Computed values

* aqueous species In(C2H6O7P2)(H2O)4⁺, octahedral, singlet, ligand bound by 2 phosphoryl O, protonated at alcohol O and phosphoryl O ×2; ligand, in any protonation state: 1-hydroxyethane-1,1-diphosphonate: ωB97M-V/SMD//B3LYP-D4 with no outer waters net atomic charge of indium from intrinsic atomic orbitals 1.65 e, intrinsic atomic orbital charge on the 1-hydroxyethane-1,1-diphosphonate ligand -1.26 e, mean IAO charge of the aqua ligands 0.15 e, partial charge on the most positive H atom from intrinsic atomic orbital analysis 0.448 e